Computed values

an intermediate in the gas-phase protonolysis reaction PtF$_{6}$ + CH$_{3}$CH$_{2}$OH → Pt(CH$_{3}$CH$_{2}$O)F$_{5}$ + HF (triplet, whose only reacting bonds are the old Pt-F and the new H-F) was studied in ωB97X-D3(BJ), where its Pt-F distance (bond that the reaction breaks) equals 2.14 Å, its Pt-F Mayer bond order (bond that the reaction breaks) equals 0.32, its H-O distance (bond that the reaction breaks) equals 3.58 Å, its H-O Mayer bond order (bond that the reaction breaks) equals 0.00, its Pt-O distance (bond that the reaction forms) equals 3.53 Å and its Pt-O Mayer bond order (bond that the reaction forms) equals 0.03.
Within HSE, interstitial Rh in beta-Si3N4 (P63/m) (charge 0, spin 1/2, about C1 symmetry, nucleus: N with 3 Si at 1.75 Å, 2.58 Å from the atom with the most spin) is found to have a principal ¹⁴N hyperfine value (smallest in size) of 5.78 MHz, a principal ¹⁴N hyperfine value (middle in size) of 5.82 MHz, a principal ¹⁴N hyperfine value (largest in size) of 10.3 MHz and a core-polarization part of the isotropic ¹⁴N hyperfine coupling of -1.12 MHz.